Calculated properties

| compound | space group | system | functional | remark | result |
|---|---|---|---|---|---|
| Zr3Co2PtAl3 | P-62m | Rh substituting for Co, 1 in 6 | DFT (r2SCAN) | - | average DOS within approximately ±0.4 eV of the Fermi level 0.537 states/eV per atom |
| TaW$_3$S$_5$Se$_3$ | P1, No. 1 | V$_{\mathrm{Se}}$[0] (site 1 of 3), supercell size: 24 atoms | r2SCAN+D3(BJ)-ATM | - | average DOS within approximately ±0.4 eV of the Fermi level 0.283 states/eV per atom |
| Y$_3$CuO | Cmcm, No. 63 | (1 0 0)-oriented surface, thickness t = 5.3 Å | r2SCAN+D3(BJ)-ATM | - | average DOS within approximately ±0.4 eV of the Fermi level 0.945 states/eV per atom |
| PdPt3Si8 | C2/m | - | DFT (r2SCAN) | doubtful: the k-mesh, or the interpolation on it, may be too coarse | average DOS within approximately ±0.4 eV of the Fermi level 0.308 states/eV per atom |
| AlB2-type YB$_2$ | - | In$_{\mathrm{Y}}$, sublattice concentration 1/8 | hybrid DFT (HSE06) | - | average DOS within approximately ±0.4 eV of the Fermi level 0.249 states/eV per atom |
| Ir3Rh | P4/mmm | - | DFT (PBEsol) | - | average DOS within approximately ±0.4 eV of the Fermi level 1.011 states/eV per atom |
| Ru4Rh3Co5 | P3m1 | - | vdW-DF-cx | doubtful | average DOS within approximately ±0.4 eV of the Fermi level 1.249 states/eV per atom; DOS spin polarization near E$_F$ -2.10 %; largest atomic spin magnetic moment 1.666 μB |
| Ti$_3$AuC | Pm-3m, No. 221 | O$_{\mathrm{C}}$, sublattice concentration 1/8 | MS-B86bl | - | average DOS within approximately ±0.4 eV of the Fermi level 0.645 states/eV per atom |
| NbWSi$_3$C$_5$ | P3m1, No. 156 | C$_{\mathrm{Si}}$[0] (site 2 of 3), supercell size: 40 atoms | DFT (PBEsol) | - | average DOS within approximately ±0.4 eV of the Fermi level 0.314 states/eV per atom |
| Sc$_6$RuCo | I4/mmm, No. 139 | V$_{\mathrm{Sc}}$[0] (4-fold site), supercell size: 32 atoms | DFT (PBEsol) | - | average DOS within approximately ±0.4 eV of the Fermi level 1.229 states/eV per atom; DOS spin polarization near E$_F$ 3.05 %; largest atomic spin magnetic moment 0.237 μB |
| Co5Ni3Si4 | Pm | Sb substituting for Si (site 4 of 4), 1 in 8 | DFT (PBEsol) | - | average DOS within approximately ±0.4 eV of the Fermi level 0.826 states/eV per atom |
| Ti$_3$Ta$_2$NbRu$_6$ | P4mm, No. 99 | Zr$_{\mathrm{Ta}}$ (site 2 of 2), sublattice concentration 1/4 | DFT (r2SCAN) | - | average DOS within approximately ±0.4 eV of the Fermi level 0.904 states/eV per atom |
| Hf3Co3Ga | Cmcm | Si substituting for Ga, 1 in 6 | BEEF-vdW | - | average DOS within approximately ±0.4 eV of the Fermi level 0.854 states/eV per atom |
| Ba6IrPt2 | R-3 | La substituting for Ba, 1 in 24 | vdW-DF-C09 | - | average DOS within approximately ±0.4 eV of the Fermi level 0.621 states/eV per atom |
| LuNi$_4$Cd | F-43m, No. 216 | - | DFT (r2SCAN) | - | average DOS within approximately ±0.4 eV of the Fermi level 0.785 states/eV per atom |
| Hf$_3$Ge$_2$ | P4/mbm, No. 127 | W$_{\mathrm{Ge}}$, sublattice concentration 1/12 | optPBE-vdW | - | average DOS within approximately ±0.4 eV of the Fermi level 0.660 states/eV per atom |
| SnGe$_2$ | I4$_1$/amd, No. 141 | As$_{\mathrm{Sn}}$, sublattice concentration 1/10 | DFT (PBEsol) | - | average DOS within approximately ±0.4 eV of the Fermi level 0.164 states/eV per atom |
| Fe2Si | P-62m | - | r2SCAN+rVV10 | - | average DOS within approximately ±0.4 eV of the Fermi level 0.448 states/eV per atom; DOS spin polarization near E$_F$ -63.71 %; largest atomic spin magnetic moment 2.581 μB |
| Y$_2$Rh$_3$PdIn$_2$ | P3m1, No. 156 | Pd$_{\mathrm{Y}}$[0] (next to 6 In, 1 Pd and 7 Rh), supercell size: 32 atoms | r2SCAN+SOC | - | average DOS within approximately ±0.4 eV of the Fermi level 0.622 states/eV per atom |
| Sm$_3$YRh$_4$ | Im-3m, No. 229 | - | DFT (r2SCAN) | - | average DOS within approximately ±0.4 eV of the Fermi level 1.484 states/eV per atom; DOS spin polarization near E$_F$ 66.22 %; largest atomic spin magnetic moment 5.244 μB; ΔH$_{mix}$ relative to SmRh (Pm-3m) and YRh (Pm-3m) -32.76 meV/atom |
| ScZn$_2$Ge | P4/mmm, No. 123 | - | DFT (LDA) | - | average DOS within approximately ±0.4 eV of the Fermi level 0.315 states/eV per atom |
| NbV$_2$Ga$_2$ | C2/m, No. 12 | Vac$_{\mathrm{Nb}}$[0], supercell size: 30 atoms | DFT (PBEsol) | - | average DOS within approximately ±0.4 eV of the Fermi level 0.793 states/eV per atom |
| MnFePd$_2$Ni$_4$ | Pm, No. 6 | Pt$_{\mathrm{Pd}}$ (site 2 of 4), Pt doping level: 25% | DFT (LDA) | - | average DOS within approximately ±0.4 eV of the Fermi level 1.004 states/eV per atom; DOS spin polarization near E$_F$ -13.28 %; total spin moment m$_s$ of the cell 18.45 μB; largest atomic spin magnetic moment 3.449 μB |
| AuGa$_2$Se$_4$ | P-42m, No. 111 | Si$_{\mathrm{Ga}}$, sublattice concentration 1/8 | HSE12s | - | average DOS within approximately ±0.4 eV of the Fermi level 0.375 states/eV per atom |